Simulation summary

PBE0-D3(BJ)/SMD//B3LYP-D4 predicts that the aqueous cleavage of the Sn-O bond of Sn(OH)3-OIn(OH)2(H2O) (a cluster model of an oxide of In, Ga, Zn or Sn, such as IGZO or ITO) by HF2⁻ (3 extra explicit H2O, [etchant] = 1 M, incoming ligand coordinates to the metal first) (remark: this method missed its lab check; the metal has fewer neighbors than in many solids, so may react far more easily than its film; the metal may hold too few waters; ωB97M-V's barriers on metals are below measured ones; forms with a further bridge, which can be much lower, were left out) has a ΔG‡(25 °C, largest rise from reactants or any earlier minimum) of 52.5 kJ mol⁻¹ and a log10 of the Eyring rate constant per bond (s⁻¹) at 25 °C and 1 M etchant of 3.6.

ωB97M-V/SMD//B3LYP-D4 predicts that Ge-H bond cleavage in Ge(SiH3)2F-H (SiGe cluster model) by aqueous HF (explicit solvation by 3 further H2O, 1 mol dm⁻³ etchant, direct mechanism involving no adduct, as an alternative to the lowest route found) (remark: this method missed its lab check; ωB97M-V's barriers for Ge and SiGe are far above those from measured etch rates) has a ΔG‡(25 °C, largest rise from reactants or any earlier minimum) of 122.9 kJ mol⁻¹.

ωB97M-V/SMD//B3LYP-D4 gives HF-mediated Ga–Sb bond scission in the GaSb model cluster Ga(OH)2(H2O)-SbH2 in water (explicit solvation by 3 further H2O, 1 mol dm⁻³ etchant, direct mechanism involving no adduct, as an alternative to the lowest route found) (remark: this method missed its lab check; the metal has fewer neighbors than in many solids, so may react far more easily than its film; the metal may hold too few waters; ωB97M-V's barriers on metals are below measured ones) a ΔG‡(25 °C, largest rise from reactants or any earlier minimum) of 126.6 kJ mol⁻¹.

r²SCAN-D4/SMD//B3LYP-D4 gives the aqueous cleavage of the Al-F bond of AlF2(H2O)3-F by F⁻ (3 further explicit waters, etchant at 1 mol/L, a path on which the metal first binds the new group) (remark: this method missed its lab check; ωB97M-V's barriers on metals are below measured ones) a ΔG‡(25 °C, largest rise from reactants or any earlier minimum) of 41.7 kJ mol⁻¹ and a log10 of the Eyring rate constant per bond (s⁻¹) at 25 °C and 1 M etchant of 5.5.

ωB97M-V/C-PCM//B3LYP-D4 gives H3PO4-mediated Si–O bond scission in the SiO2 model cluster Si(OH)3-OSiF3 in water (3 additional explicit H₂O, etchant at 1 mol L⁻¹, associative reaction path) (remark: this method missed its lab check) a ΔG‡(25 °C, largest rise from reactants or any earlier minimum) of 67.3 kJ mol⁻¹ and a log10 of the Eyring rate constant per bond (s⁻¹) at 25 °C and 1 M etchant of 1.0.

PBE0-D3(BJ)/SMD//B3LYP-D4 gives the aqueous cleavage of the Ge-Si bond of Ge(OH)2F-SiH3 (a cluster model of SiGe) by HF2⁻ (3 further explicit waters, etchant at 1 mol/L, an alternative to the lowest path found, associative path) (remark: this method missed its lab check; ωB97M-V's barriers for Ge and SiGe are far above those from measured etch rates) a ΔG‡(25 °C, largest rise from reactants or any earlier minimum) of 160.1 kJ mol⁻¹.

ωB97M-V/C-PCM//B3LYP-D4 gives aqueous-phase scission of the germanium–oxygen bond in Ge(OH)2F-OGe(OH)3 (a molecular model for GeO2) by H2O2 (whose oxygen–oxygen bond stays intact) (3 additional explicit H₂O, etchant at 1 mol L⁻¹, associative reaction path) (remark: this method missed its lab check) a ΔG‡(25 °C, largest rise from reactants or any earlier minimum) of 37.7 kJ mol⁻¹ and a log10 of the Eyring rate constant per bond (s⁻¹) at 25 °C and 1 M etchant of 6.2.

PBE0-D3(BJ)/SMD//B3LYP-D4 gives the aqueous cleavage of the Si-N bond of Si(NH2)F2-NH2 (a cluster model of silicon nitride) by OH⁻ (3 further explicit waters, etchant at 1 mol/L, associative path) (remark: this method missed its lab check; ωB97M-V's Si-N barriers are far below those from measured etch rates) a ΔG‡(25 °C, largest rise from reactants or any earlier minimum) of 43.9 kJ mol⁻¹ and a log10 of the Eyring rate constant per bond (s⁻¹) at 25 °C and 1 M etchant of 5.1.

LC-ωPBE-D3(BJ)/SMD//B3LYP-D4 predicts that Si–Si scission by HF2⁻(aq) at SiHF-Si in a Si(100) cluster model (edge site, H-terminated Si10 cage) (3 additional explicit H₂O, etchant at 1 mol L⁻¹, associative reaction path) (remark: this method missed its lab check; B3LYP-D4 and ωB97M-V disagree, so the saddle may be misplaced) has a ΔG‡(25 °C, largest rise from reactants or any earlier minimum) of 90.6 kJ mol⁻¹ and a log10 of the Eyring rate constant per bond (s⁻¹) at 25 °C and 1 M etchant of -3.1.

PBE0-D3(BJ)/SMD//B3LYP-D4 predicts that the aqueous cleavage of the Ge-F bond of Ge(OH)3-F by OH⁻ (3 further explicit waters, etchant at 1 mol/L, an alternative to the lowest path found, associative path) (remark: this method missed its lab check) has a ΔG‡(25 °C, largest rise from reactants or any earlier minimum) of 30.6 kJ mol⁻¹.

PBE0-D3(BJ)/SMD//B3LYP-D4 gives Si nitride Si-N scission by H3PO4 (Si(NH2)3-NH2 cluster, aqueous phase) (3 additional explicit H₂O, etchant at 1 mol L⁻¹, associative reaction path) (remark: this method missed its lab check; ωB97M-V's Si-N barriers are far below those from measured etch rates) a ΔG‡(25 °C, largest rise from reactants or any earlier minimum) of 43.9 kJ mol⁻¹ and a log10 of the Eyring rate constant per bond (s⁻¹) at 25 °C and 1 M etchant of 5.1.

PBE0-D3(BJ)/SMD//B3LYP-D4 predicts that Ge-H cleavage in Ge(GeH3)2(OH)-H by F⁻ (Ge cluster model, aqueous) (3 additional explicit water molecules, 1 M etchant, direct pathway without adduct formation) (remark: this method missed its lab check; rough, as its top isn't a saddle; ωB97M-V's barriers for Ge and SiGe are far above those from measured etch rates) has a ΔG‡(25 °C, largest rise from reactants or any earlier minimum) of 145.3 kJ mol⁻¹ and a log10 of the Eyring rate constant per bond (s⁻¹) at 25 °C and 1 M etchant of -12.7.